Simulation summary

- Mg2PtCu in I4/mmm, on the lattice of Mg2PtPd: HSE density of states within about 0.2 eV of the Fermi level 0.276 states/eV per atom, mean Fermi velocity 11.66 10⁵ m/s
- Ge2Pb5Si3 in R3m, No. 160, lattice parameters set to Sn5Ge2Si3 values: MS1 (remark: doubtful) density of states within about 0.2 eV of the Fermi level 0.266 states/eV per atom
- Al2FeMn in P4/mmm, No. 123, biaxial ε∥ = +2%, (100) plane: MN12-SX density of states within about 0.2 eV of the Fermi level 0.310 states/eV per atom, spin polarisation near the Fermi level -25.79 %, largest spin moment on one atom 3.370 μB
- Hf2Ru in P-3m1, No. 164: AM05 density of states within about 0.2 eV of the Fermi level 1.212 states/eV per atom
- InY2 in P63/mmc, No. 194, [1-100] axis strained uniaxially by -1.2%: LDA density of states within about 0.2 eV of the Fermi level 1.456 states/eV per atom
- MoRu in Pmma, No. 51: MS1 density of states within about 0.2 eV of the Fermi level 1.141 states/eV per atom, mean Fermi velocity 3.633 10⁵ m/s
- GaRuSr2 in R3m, No. 160, +1.5% (0001) biaxial strain, out-of-plane dimension fixed: HSE density of states within about 0.2 eV of the Fermi level 0.630 states/eV per atom, mean Fermi velocity 4.921 10⁵ m/s, energy relative to the unstrained cell 5.548 meV/atom, mean in-plane stress, positive in tension 1.648 GPa
- AuZr3 in Pm-3n, No. 223, lattice parameters set to Ti3Au values: WC density of states within about 0.2 eV of the Fermi level 0.889 states/eV per atom
- As2CNTi4 in P-3m1, No. 164: mBEEF density of states within about 0.2 eV of the Fermi level 0.476 states/eV per atom
- Ag2AuZn in I-4m2, No. 119: optB86b-vdW density of states within about 0.2 eV of the Fermi level 0.280 states/eV per atom, mean Fermi velocity 12.84 10⁵ m/s
- AlAs2LaNi2 in P-3m1, No. 164: LDA density of states within about 0.2 eV of the Fermi level 0.154 states/eV per atom
- AgAl2GaZn in I4mm, No. 107, lattice parameters set to MgZnGaAl2 values: r²SCAN-L density of states within about 0.2 eV of the Fermi level 0.295 states/eV per atom
- AgGaSi5 in P4/mmm, No. 123: HISS+SOC density of states within about 0.2 eV of the Fermi level 0.346 states/eV per atom
- HfTi2Ga3 in P-3m1: MS-B86bl density of states within about 0.2 eV of the Fermi level 0.858 states/eV per atom
- C3Ge4Sn in P3m1, No. 156: GGA-PBEsol density of states within about 0.2 eV of the Fermi level 0.239 states/eV per atom
- BaCd2Sb in P4mm, No. 99, lattice parameters set to BaIn2Sb values: SCAN+rVV10 density of states within about 0.2 eV of the Fermi level 0.475 states/eV per atom, mean Fermi velocity 4.538 10⁵ m/s
- MnRuZn4 in P4/mmm, No. 123: LDA density of states within about 0.2 eV of the Fermi level 0.587 states/eV per atom, spin polarisation near the Fermi level -16.14 %, largest spin moment on one atom 2.340 μB
- B2Nb3 in P4/mbm, No. 127, lattice parameters set to V3B2 values: HSE density of states within about 0.2 eV of the Fermi level 0.194 states/eV per atom
- Ti4PtLi in P4/mmm: rev-vdW-DF2 density of states within about 0.2 eV of the Fermi level 0.578 states/eV per atom
- NiZn8 in I4/mmm, No. 139: r²SCAN+rVV10 density of states within about 0.2 eV of the Fermi level 0.237 states/eV per atom
- V5W3 in Cmmm, No. 65: r²SCAN density of states within about 0.2 eV of the Fermi level 1.087 states/eV per atom
- AgHfTi in P4/nmm, No. 129: LDA density of states within about 0.2 eV of the Fermi level 0.518 states/eV per atom
- Ga4Ti2Y in I4/mmm, No. 139: LDA (VWN) (remark: doubtful: the average over energy may be far from the value at the Fermi level itself, and can even change the other way) density of states within about 0.2 eV of the Fermi level 0.824 states/eV per atom
- AlO4W in Cmmm, No. 65, [001] axis strained uniaxially by -4.5%: r²SCAN density of states within about 0.2 eV of the Fermi level 0.154 states/eV per atom, energy relative to the unstrained cell 27.90 meV/atom, uniaxial stress, positive in tension -20.94 GPa
- CuSnZr in P63mc, No. 186: r²SCAN density of states within about 0.2 eV of the Fermi level 0.349 states/eV per atom
- MgNiRuZr in F-43m, No. 216, lattice parameters set to ZrRuNiIn values: r²SCAN density of states within about 0.2 eV of the Fermi level 0.312 states/eV per atom, mean Fermi velocity 3.505 10⁵ m/s, resistivity times mean free path, ρλ (mean over directions) 32.60 10⁻¹⁶ Ω m²
- BaFeO3 in Pm-3m, No. 221, biaxial ε∥ = -0.75%, (001) plane: PBEsol+SOC density of states within about 0.2 eV of the Fermi level 0.231 states/eV per atom, largest spin moment on one atom 2.779 μB, largest orbital moment on one atom, in size 0.026 μB
- Au2Si5Sr2Zn in Amm2, No. 38: LDA density of states within about 0.2 eV of the Fermi level 0.357 states/eV per atom
- HfIn3Pt3Zr2 in Amm2, No. 38: GGA-PBEsol density of states within about 0.2 eV of the Fermi level 0.333 states/eV per atom, shear modulus (Hill average) 59.94 GPa, Young's modulus (Hill average) 159.4 GPa, Poisson's ratio (Hill average) 0.330, longitudinal speed of sound in a polycrystal 4.344 km/s, transverse speed of sound in a polycrystal 2.188 km/s
- Cu4Hg in I4/m, No. 87, [110] axis strained uniaxially by +2%: HSE density of states within about 0.2 eV of the Fermi level 0.231 states/eV per atom, energy relative to the unstrained cell 0.980 meV/atom, uniaxial stress, positive in tension 0.982 GPa
- AgCu3In2 in P3m1, No. 156: GGA-PBEsol density of states within about 0.2 eV of the Fermi level 0.320 states/eV per atom, Drude plasma energy (mean over directions) 7.972 eV, Drude plasma energy (in the basal plane) 8.002 eV, Drude plasma energy (along c) 7.912 eV, resistivity times mean free path, ρλ (mean over directions) 8.734 10⁻¹⁶ Ω m², resistivity times mean free path, ρλ (in the basal plane) 8.465 10⁻¹⁶ Ω m²
- RuY2Zn2 in I4/mmm, No. 139, lattice parameters set to Sc2RuZn2 values: GGA-PBEsol density of states within about 0.2 eV of the Fermi level 0.422 states/eV per atom, Drude plasma energy (mean over directions) 4.349 eV, Drude plasma energy (in the basal plane) 3.620 eV, Drude plasma energy (along c) 5.526 eV, resistivity times mean free path, ρλ (mean over directions) 15.14 10⁻¹⁶ Ω m², resistivity times mean free path, ρλ (in the basal plane) 20.76 10⁻¹⁶ Ω m²